- (11-20) rhombohedral Ti₂NAs surface (space group R3m), 6.3 Å film: hybrid DFT (HSE06) (remark: doubtful: it includes the strain energy of another functional's geometry) surface energy 1.89 J m-2
- Mo4Cr5 (space group I4/mmm), neutral Mo vacancy, 27-atom cell, Mo-rich: SG4 (remark: doubtful: it includes the strain energy of another functional's geometry) E_form 3.15 eV
- orthorhombic TaWMo₄ (space group Cmmm): DFT (PBEsol) volume 15.7 Å³ per atom
- cubic Ti₆Co₇Al₁₆ (space group Fm-3m), W dopant on a Ti site (W_Ti), 1 in 6: hybrid DFT (HSE06) D(E) averaged from about 0.4 eV below to about 0.4 eV above E_F 0.361 states/eV per atom
- (110) cubic CoV surface (space group Pm-3m), 12.1 Å film: DFT (r2SCAN) (remark: doubtful) surface energy 2.80 J m-2
- Hf3Pt2Ag3 (space group P-62m): MACE-MPA-0 (machine-learned potential) K_0 117 GPa
- trigonal Au₄AgCu₂Sn₅ (space group P3m1): DFT (r2SCAN) D(E) averaged from about 0.4 eV below to about 0.4 eV above E_F 0.365 states/eV per atom
- monoclinic NaPb₂O₆I (space group P2₁/c), N dopant on an O site (N_O) (site 3 of 3), 1 in 24: evGW@r2SCAN calculated largest E_g near the Fermi energy 2.772 eV, calculated gap between the highest occupied and lowest unoccupied levels 2.772 eV
- hexagonal Zr₅Pb₃ (space group P6₃/mcm), Hf dopant on a Zr site (Hf_Zr) (8-fold site), 5% Hf: DFT (r2SCAN) D(E) averaged from about 0.4 eV below to about 0.4 eV above E_F 0.642 states/eV per atom
- monoclinic HfVS₂Se₂ (space group C2/m): rVV10 lattice constant a 13.37 angstrom, b-axis length 3.558 angstrom, c 6.190 angstrom, calculated density 5.727 g cm⁻³, nearest-neighbor distance averaged over all atoms 2.499 angstrom, ∠(a, c) of the conventional cell 117.2 degrees
- Rb, (001)-cut slab, about 11 Å thick: DFT (LDA) (remark: doubtful) D(E) averaged from about 0.2 eV below to about 0.2 eV above E_F 1.166 states/eV per atom
- ScNi, (110)-cut slab, about 9 Å thick, with Cu for the outermost Ni: DFT (r2SCAN) calculated energy band gap 0.00 eV
- orthorhombic WMoTe₄ (space group Cmm2): hybrid DFT (HSE06) calculated energy band gap 1.39 eV
- Ti₃RhPt₂, (110)-cut slab, about 8 Å thick ({110} on the underlying tetragonal axes): HISS calculated energy band gap 0.00 eV
- orthorhombic La₂SeSO₂ (space group Cmc2₁): DFT (PBEsol) (remark: doubtful) average electron effective mass 0.47 m0
- SrRuFeO6 (space group P312), (11-20) surface, 5.0 Å film: PET-OMat-S (machine-learned potential) surface energy 0.37 J m-2
- (110) cubic ZrCo₂Al surface (space group Fm-3m), 4.2 Å film: DFT (PBEsol) total magnetic moment per atom 0.00 μ_B/atom
- (110) cubic Nb₃V surface (space group Fm-3m), 6.8 Å film: optB88-vdW calculated energy band gap 0.00 eV
- orthorhombic La₂Sc₂HfZrPt₄ (space group C222): DFT (PBEsol) volume 22.4 Å³ per atom
- cubic Nb₆VAl (space group Pm-3), Hf dopant on a vanadium site (Hf_V), 1 in 4: DFT (PBEsol) ΔE_sub 0.16 eV
- cubic MgHfRhGa (space group F-43m), neutral missing Hf atom (v_Hf), 32-atom cell, from the pure elements: hybrid DFT (HSE06) (remark: doubtful: it includes the strain energy of another functional's geometry) E_form 1.06 eV
- tetragonal AuAgIn₄ (space group P4/mmm): OFR2 D(E) averaged from about 0.2 eV below to about 0.2 eV above E_F 0.359 states/eV per atom
- monoclinic Cd₃Zn₂Se₃S₂ (space group Cm): PBEsol+D3(BJ) reciprocal of the direction-averaged inverse hole effective mass 0.574 m0
- Zn7Al (space group I4/mmm), (100) surface, 3.9 Å film: HISS WF 4.12 eV
- VRu, (110)-cut slab, about 13 Å thick, with Pt for the outermost Ru: HISS D(E) averaged from about 0.2 eV below to about 0.2 eV above E_F 0.508 states/eV per atom
- tetragonal Nb₂VO₆ (space group P4₂/mnm), neutral missing O atom (Va_O) (site 1 of 2), 36-atom cell, from the pure elements: DFT (r2SCAN) (remark: not the ground state) E_form 6.31 eV
- Sc2Pd3Sn2 (space group R3m), (11-20) surface, 6.8 Å film: HISS (remark: doubtful: it includes the strain energy of another functional's geometry) surface energy 1.33 J m-2
- (010) orthorhombic La₂Cu₂O₅ surface (space group Pbam), 20.8 Å film: DFT (PBEsol) WF 4.23 eV
- (110) monoclinic Sr₂Nb₂O₇ surface (space group C2/m), 11.2 Å film: DFT (PBEsol) CBM depth below vacuum 2.17 eV
- (110) tetragonal Pb₄CdS₅ surface (space group I4), 6.5 Å film: TM CBM depth below vacuum 2.77 eV
- (100) tetragonal Ti₃GaN surface (space group P4/mbm), 14.1 Å film: hybrid DFT (HSE06) calculated energy band gap 0.00 eV
- A15 Ta₃Au (space group Pm-3n), Nb dopant on an Au site (Nb_Au), 1 in 8: r2SCAN+SOC D(E) averaged from about 0.4 eV below to about 0.4 eV above E_F 0.948 states/eV per atom